Simulation summary

At the PET-OMat-S (machine-learned potential) level, the (100) surface of TaRe [Cmmm] (9.4 Å film) shows an E_surf of 3.29 J/m^2.